Computed values

crystal  system  method  remark  VBO, Si₀.₅Ge₀.₅ relative to a-SiO₂, E_v(Si₀.₅Ge₀.₅) − E_v(a-SiO₂) [eV]  conduction band edge offset between Si₀.₅Ge₀.₅ and amorphous SiO₂ (positive when the Si₀.₅Ge₀.₅ edge is lower) [eV]
stack of HfO2/SiO2 on Si0.5Ge0.5(001) strained to Si  interface 4, the lower (001) face of Si0.5Ge0.5 against SiO2  r2SCAN  one small model of the interface; the alloy is an ordered stand-in; the same calculation in HSE06 missed its lab check  3.66  2.28